DFT results

Crystal; System; Method; Remark; Result
amorphous SiO2 with 4.1 OH per nm²; "reaction [C2H3O2]* + MoO2Br2 → Br* + [C2H3O2]MoO2Br at a full inhibitor layer of acetic acid (bound by AcOH + OH* → C2H3O2* + H2O; 3.4 per nm²), less one molecule per cell,, 1.45 nm² cell"; HSE06-D3(BJ)//r2SCAN+rVV10; "not checked against measurements; one patch of a glass that a learned potential made; the slab has a lower form"; "ETS relative to the separated reactants 0.96 eV; reaction barrier from the adsorbed state 1.87 eV; E(adsorbed products) − E(separated reactants) -0.39 eV; reaction energy from the separated reactants to the separated products 0.46 eV"
Ru(0001) (clean surface); "reaction C5H14NSi* + H2 → SiMe3(NMe2) + H* at a full inhibitor layer of (dimethylamino)trimethylsilane (bound by SiMe3(NMe2) → SiC5H14N* + ½ H2; 1.9 per nm²), 1.57 nm² cell"; r2SCAN+rVV10; "this method missed its lab check on layers' densities and losses; a barrierless path may exist"; "ETS relative to the separated reactants -0.13 eV; largest barrier from any local minimum along the path 1.01 eV"